PBEsol at r2SCAN's lattice run on 4H-silicon carbide in P63mc, no. 186, complex of Ti on the Si site and P on the C site, 4H polytype, charge 0, Cs but nearly C3v symmetry, atom: the defect's P, with 3 Si and 1 Ti as neighbours finished: highest local vibrational mode (LVM) frequency with only this atom allowed to move = 437 1/cm